DFT results

Q: What does RPBE on r2SCAN geometries give for the recoil ejection of CH3 from the surface of α-cristobalite SiO2(101) with 4.9 OCH3 per nm² (outward momentum normal to the surface imparted to the entire CH3 moiety, attached via 1 C–O bond with its C lying 1.02 Å beneath the topmost atom, 1.63 nm² simulation cell, 0 K) (remark: not checked against measurements)?
A: The energy to remove a neutral CH3 fragment to infinity without any relaxation is 4.36 eV.

Q: What does RPBE on r2SCAN geometries give for the recoil ejection of F from the surface of (2×1)-reconstructed Si(100) surface with one H per dimer atom, of which 1.7 per nm² are then replaced with F (PKA: outermost F with 1 F–Si bond to the surface, direction: outward normal, cell: 1.18 nm², temperature: 0 K) (remark: the same calculation in r2SCAN missed its lab check on differences between elements' cohesive energies)?
A: The unrelaxed removal energy of neutral F (all atoms fixed) is 5.59 eV.

Task: estimate the HSE06 on r2SCAN geometries result for the recoil ejection of Cl from the surface of Si0.5Ge0.5(100)-(2×1), with one H on each dimer atom, then modified (H replaced by Cl: 6.5 per nm²) (PKA: outermost Cl with 1 Cl–Ge bond to the surface, direction: outward normal, cell: 1.22 nm², temperature: 0 K) (remark: not checked against measurements).
Answer: unrelaxed removal energy of neutral Cl (all atoms fixed) 3.54 eV

Task: estimate the r2SCAN+rVV10 on r2SCAN geometries result for the recoil ejection of NH from the surface of β-Si3N4(0001) with 6.0 NH2 and 6.0 NH per nm² (kick along the outward normal to the group NH as a whole, which has 2 N-Si bonds to the surface and whose N lies 2.35 Å below the highest atom, 1.50 nm² cell at 0 K) (remark: not checked against measurements).
Answer: energy to remove a neutral NH fragment to infinity without any relaxation 7.54 eV

Q: What does RPBE on r2SCAN geometries give for the recoil ejection of Cl from the surface of chlorinated monoclinic HfO2(-111), with 2.3 terminal Cl and 6.9 bridging Cl per nm² (kick along the outward normal to the Cl atom, which has 2 Cl-Hf bonds to the surface and lies 0.69 Å below the highest atom, 1.31 nm² cell at 0 K) (remark: not checked against measurements)?
A: The unrelaxed removal energy of neutral Cl (all atoms fixed) is 4.69 eV.